First-principles data

MoVTi₃ (001) [C2/m] was studied in DFT (r2SCAN), where its surface energy equals 2.2 J m⁻².
SbAsS₃ (001) [Pnma] was studied in r2SCAN+rVV10, where its surface energy equals 0.2 J m⁻².
Within r2SCAN+rVV10, Sn₂Be₂AsP₃ (20-1) [C2] (remark: may be polar) is found to have a surface energy of 1.1 J m⁻².
Sn₂Au₃Ca (40-1) [C2/m] was studied in DFT (r2SCAN) (remark: perhaps lowered by a distortion), where its surface energy equals 0.6 J m⁻².
Within DFT (r2SCAN), Ca₁₆Ge₁₅SiN₃₂ (101) [I-4] is found to have a surface energy of 1.6 J m⁻².
IrCd₃O₆ (11-23) [R-3] was studied in DFT (r2SCAN) (remark: may be polar), where its surface energy equals 1.0 J m⁻².
Within DFT (r2SCAN), V₃TiC (001) [Pnma] is found to have a surface energy of 2.6 J m⁻².
Within DFT (r2SCAN), the (12-32) surface of Ta2Be17 [R-3m] is found to have a surface energy of 2.8 J m⁻².
Within DFT (r2SCAN), ScTh₃N (221) [Pm-3m] is found to have a surface energy of 1.3 J m⁻².
Within DFT (r2SCAN), the (10-11) surface of Ba3Ti3O6(BO3)2 [P-62m] (remark: may be polar) is found to have a surface energy of 1.2 J m⁻².
Within DFT (r2SCAN), the (001) surface of Sr3AlGe2 [Pnma] is found to have a surface energy of 0.6 J m⁻².
Within r2SCAN+rVV10, MgAg₂GeS₄ (101) [I-4] is found to have a surface energy of 0.6 J m⁻².
monoclinic barium bismuthate (201) [C2/m] was studied in DFT (r2SCAN), where its surface energy equals 0.6 J m⁻².
Within DFT (r2SCAN), GaScZnO₄ (110) [Imma] (remark: may be polar) is found to have a surface energy of 1.7 J m⁻².
BiGdSrBaO₆ (100) [P2₁] was studied in r2SCAN+rVV10, where its surface energy equals 1.3 J m⁻².
The (010) surface of CaRh3Si2 [Imma] was studied in DFT (r2SCAN), where its surface energy equals 1.8 J m⁻².
Within r2SCAN+U+rVV10, VTi₂O₄ (100) [Fdd2] is found to have a surface energy of 1.9 J m⁻².
Within DFT (r2SCAN), MoZr₂Si₂ (310) [P4/mbm] is found to have a surface energy of 2.4 J m⁻².
The (130) surface of Ca3Au3In [Cmcm] was studied in DFT (r2SCAN), where its surface energy equals 0.7 J m⁻².
BiSb₁₅Br₄₈ (111) [Cm] was studied in r2SCAN+rVV10, where its surface energy equals 0.2 J m⁻².
Within DFT (r2SCAN), Rh₃B (001) [Pnma] is found to have a surface energy of 2.1 J m⁻².
Ir₃MoTi₄ (100) [I4/mmm] was studied in DFT (r2SCAN), where its surface energy equals 2.4 J m⁻².
Within DFT (r2SCAN), the (110) surface of In3Ga5O12 [Ia-3d] (remark: perhaps lowered by a distortion) is found to have a surface energy of 1.6 J m⁻².
cadmium orthogermanate (310) [Pnma] was studied in DFT (r2SCAN), where its surface energy equals 0.7 J m⁻².
Fe₉Sc₂Th (01-12) [R-3m] was studied in DFT (r2SCAN), where its surface energy equals 2.0 J m⁻².
Zn₂Au₂K (101) [I4/mmm] was studied in r2SCAN+rVV10, where its surface energy equals 0.7 J m⁻².
Within DFT-LDA, C15 V₂Ta (100) is found to have a surface energy of 3.2 J m⁻².
Within r2SCAN+rVV10, the (001) surface of Cd4GeSe6 [Cc] is found to have a surface energy of 0.5 J m⁻².
Within DFT (r2SCAN), the (110) surface of L10 TiGa [P4/mmm] is found to have a surface energy of 1.6 J m⁻².
Nb₃BaO₇N (010) [Cm] was studied in DFT (r2SCAN), where its surface energy equals 1.0 J m⁻².
Within r2SCAN+rVV10, BaLi₂Sb₂ (112) [I4/mmm] is found to have a surface energy of 0.7 J m⁻².
Cd₂SiS₄ (001) [I-42m] was studied in DFT (r2SCAN), where its surface energy equals 0.5 J m⁻².